## rhombohedral PbZrO3 [R-3c], under +4.5% shear between [1-100] and [0001]
SevenNet-0+D3(BJ) (machine-learned potential) results
energy difference ΔE with respect to the unstrained lattice: 2.079 meV per atom
shear stress τ: 1.976 GPa

## hexagonal Sc3O [P6322], (0001) biaxial strain, ε = +1%
LDA results
density of states within about 0.2 eV of the Fermi energy: 1.470 states/eV per atom

## monoclinic ordered In0.6Al0.4Sb0.6As0.4 [Cm], under an applied pressure of 1 GPa
HSE results
V/N: 29.2 A^3/atom

## YScCTe [P63mc], on the lattice of YScCSe
HSE results
density of states within about 0.2 eV of the Fermi energy: 0.097 states/eV per atom

## cubic Mn2CoMg [F-43m]
GGA-PBEsol results
remark: not the ground state
E_f: 0.37 eV/atom

## CaAgAs [P-6m2]
GGA-PBEsol results
compression modulus: 60 GPa

## CsCdCoH6 [P312]
AM05 results
average electron effective mass: 0.92 m_0

## tetragonal KGaPbS4 [I-4]
r²SCAN results
compression modulus: 19 GPa

## orthorhombic Pt3Pd2In [Fddd], under an applied pressure of 7.5 GPa
r²SCAN results
longest In–neighbour distance in the first coordination sphere: 2.822 Å
ΔV/V_0: -3.237 %

## CaPtP6 [C2/m], on the lattice of SrPtP6
TASK results
computed bandgap: 0.80 eV

## trigonal Fe3Al2Sn [P-3m1]
PET-OMat-S (machine-learned potential) results
remark: without LO-TO splitting
highest-frequency Γ mode without LO–TO splitting: 311 cm^-1

## tetragonal Ga3NAs2 [I-4m2]
HSE results
computed bandgap: 0.31 eV